Computed values

r2SCAN+rVV10 run on BaPbV2O7 (space group P21/c) finished: bulk modulus = 46 GPa
r2SCAN+rVV10 run on cubic Pb2PoTe (space group Fd-3m, #227) finished: bulk modulus = 43 GPa
r2SCAN+rVV10 run on monoclinic Ge4S5 (space group C2/m, #12) finished: bulk modulus = 49 GPa
r²SCAN run on tetragonal La2Lu5Pd4 (space group I4/mmm, #139) finished: bulk modulus = 60 GPa
r2SCAN+rVV10 run on titanite (CaO5SiTi) (space group C2/c, #15) finished: bulk modulus = 140 GPa [experimental value: bulk modulus = 131.4 GPa (titanite structure, A2/a, isothermal, high-pressure phase, fit to data above 3.6 GPa, K' fixed at 4, high-pressure X-ray diffraction)]
r2SCAN+U run on CrVO4 (space group Imma) finished: bulk modulus = 150 GPa [experimental value: CrVO4 (CrVO4-type, Cmcm): bulk modulus = 63 GPa]
r²SCAN run on orthorhombic B4NTi5Zn (space group Pmmm, #47) finished: bulk modulus = 206 GPa
r2SCAN+rVV10 run on tetragonal K2MgTe4 (space group I-42d, #122) finished: bulk modulus = 15 GPa
r2SCAN+rVV10 run on K4CaI6 (space group R-3c) finished: bulk modulus = 14 GPa
r²SCAN run on hexagonal Be2Mn (space group P63/mmc, #194) finished: bulk modulus = 104 GPa
r²SCAN run on rhombohedral AlB2CrO6 (space group R-3, #148) finished: bulk modulus = 221 GPa
r²SCAN run on cubic CdNi (space group Fd-3m, #227) finished: bulk modulus = 106 GPa
r2SCAN+rVV10 run on monoclinic AlH2I3S (space group P21, #4) finished: bulk modulus = 8 GPa
r²SCAN run on orthorhombic B2Ba3FLiNb2O11 (space group Amm2, #38) finished: bulk modulus = 109 GPa
r2SCAN+rVV10 run on CuGaSi2N4 (space group Pc) finished: bulk modulus = 228 GPa
r²SCAN run on orthorhombic Au2KTl (space group Pmma, #51) finished: bulk modulus = 26 GPa
r²SCAN run on cubic SSe3Zn4 (space group P-43m, #215) finished: bulk modulus = 68 GPa
r²SCAN run on rhombohedral Mg2N2Zn (space group R-3m, #166) finished: bulk modulus = 104 GPa
r²SCAN run on monoclinic GeLu3S2 (space group C2/c, #15) finished: bulk modulus = 90 GPa
r2SCAN+rVV10 run on half-Heusler BiHfIr finished: bulk modulus = 156 GPa
r2SCAN+rVV10 run on tetragonal BeTe2Zn (space group I-42d, #122) finished: bulk modulus = 57 GPa
r²SCAN run on rhombohedral Al3As5SiZn (space group R3m, #160) finished: bulk modulus = 73 GPa
r²SCAN run on orthorhombic B4OSc3 (space group Imm2, #44) finished: bulk modulus = 158 GPa
r2SCAN+U run on trigonal O18Rh11V (space group P3, #143) finished: bulk modulus = 249 GPa
r2SCAN+rVV10 run on rhombohedral CrCuSe2 (space group R3m, #160) finished: bulk modulus = 87 GPa
r2SCAN+rVV10 run on Na2MgSiS4 (space group I-42m) finished: bulk modulus = 38 GPa
r²SCAN run on ScHfTiN3 (space group P3m1) finished: bulk modulus = 253 GPa
r²SCAN run on cubic AlB3BeO7 (space group P-43m, #215) finished: bulk modulus = 208 GPa
r²SCAN run on rhombohedral IrLa2Te (space group R-3m, #166) finished: bulk modulus = 67 GPa
r²SCAN run on Co3Ge2As (space group P-62m) finished: bulk modulus = 163 GPa
r2SCAN+rVV10 run on Li2BaSnS4 (space group I-42m) finished: bulk modulus = 42 GPa
r2SCAN+rVV10 run on cubic As2BaCe (space group Fd-3m, #227) finished: bulk modulus = 58 GPa